Formula; Space group; System; Theory; Remark; Result; measured
ScIn2GaN4; Cm; -1% biaxial strain in the (001) plane; GGA-PBE; -; calculated lowest direct bandgap 1.075 eV; -
rutile CrO2; -; under uniaxial strain of +1% in the [001] direction; GGA-PBEsol; -; total magnetic moment per atom 0.7 Bohr magnetons per atom; unstrained CrO2 (P42/mnm): saturation moment per atom = 0.677 μB (0 K)
LiBaTiNbO6; F-43m, #216; -; HSE; -; calculated band-gap energy 3.0 eV; -
NiSiF6; P4/mmm; -; DFT-LDA; -; volume 14 Å³ per atom; -
ordered CdS0.5Te0.5; Cm, #8; -; Stillinger-Weber (force field); -; volume 29 Å³ per atom; -
intermetallic LaNiGa2; Cmmm, #65; (001) biaxial strain, ε = +1.5%; DFT-LDA; -; volume 19 Å³ per atom; -
K2HF; P4/mmm; +3% biaxial strain in the (110) plane; r²SCAN; -; total (electronic + ionic) dielectric constant 8; -
intermetallic Pt2Al3; P-3m1, #164; at a pressure of 8 GPa; r²SCAN; -; relative volume variation -4.178 %; -
Sn3Si5; P-43m; -2.4% uniaxial strain along [111]; GFN1-xTB (tight binding); -; "strain energy 3.826 meV atom⁻¹; applied uniaxial stress (σ > 0 for tension) -1.999 GPa"; -
intermetallic Mn2Ag4GaPb; R-3m, #166; -; SCAN; -; "density of states within about 0.2 eV of the Fermi energy 0.284 states/eV per atom; spin polarization near the Fermi level -17.73 %; highest spin magnetic moment among all atomic sites 4.167 μ_B"; -
Mg3ZnO4; P4/mmm; at 20 GPa; r²SCAN; -; calculated band-gap energy 3.9 eV; -
Zr2OsCu; P4/mmm; -0.8% uniaxial strain along [110]; GGA-PBEsol; doubtful: the differences between the cells may be largely numerical noise or rounding; "density of states within about 0.2 eV of the Fermi energy 0.799 states/eV per atom; avg. Fermi velocity v_F 3.281 10⁵ m/s"; -